Calculated properties

With r2SCAN, we obtain for Ta3TiSi8 [C222] a density of states within about 0.4 eV of the Fermi level of 0.285 states/eV per atom, a highest zone-centre vibration of the computed cell of 419.4 cm⁻¹ and an energy of mixing from TiSi2 and TaSi2 in the Fddd structure of -7.764 meV/atom.